formula & system & theory & remark & result \\
\hline
N$_{2}$(ads) on Rh(111) with an initial EtCp coverage of 1.9 per nm² & 1.57 nm² cell & rev-vdW-DF2 & - & net Bader charge on the adsorbate -0.28 e; work function change on adsorption 0.13 eV; highest harmonic wavenumber of the adsorbate 2088 cm-1 \\
CH$_{3}$CH$_{2}$CH$_{2}$CH$_{2}$ adsorbate on Ir(100) & - & rev-vdW-DF2 & - & net Bader charge on the adsorbate -0.01 e; work function change on adsorption (one adsorbate per 1.19 nm²) -0.66 eV; highest harmonic wavenumber of the adsorbate 3010 cm-1 \\
MoO$_{2}$Br$_{2}$ on B-precovered Mo(110) (23.2 B/nm²) & 1.12 nm² cell & rev-vdW-DF2 & a ligand has nearly left the adsorbed molecule & net Bader charge on the adsorbate -1.10 e; work function change on adsorption 0.37 eV \\
SiH$_{4}$* on Si-terminated TaSi$_{2}$(10-12) precovered with 11.8 Si*/nm² & 1.53 nm² cell & rev-vdW-DF2 & - & net Bader charge on the adsorbate -0.04 e; work function change on adsorption -0.03 eV; highest harmonic wavenumber of the adsorbate 2170 cm-1 \\
EtOH adsorbed on bare Ru(10-10) & coverage 1.09 per nm², intact & r²SCAN+rVV10 & - & net Bader charge on the adsorbate 0.04 e; work function change on adsorption -1.12 eV \\
CH$_{3}$ on the Si-terminated tetragonal MoSi$_{2}$(112) surface at an initial Cl coverage of 8.1 atoms/nm² & 1.24 nm² cell & rev-vdW-DF2 & the surface itself rearranges; the layer rearranges into a higher form than its reference, and a lower one may exist; the layer has a lower arrangement that the search missed; may include a further rebuilding of the surface & net Bader charge on the adsorbate -0.57 e; work function change on adsorption -0.01 eV; highest harmonic wavenumber of the adsorbate 3048 cm-1 \\
adsorbed cyclo[C(CHCH)CHCHCHCH] on Ni–Si-terminated NiSi(010) (lattice setting b < a < c) & - & rev-vdW-DF2 & - & net Bader charge on the adsorbate -2.47 e; work function change on adsorption (one adsorbate per 1.16 nm²) -0.77 eV; highest harmonic wavenumber of the adsorbate 3073 cm-1 \\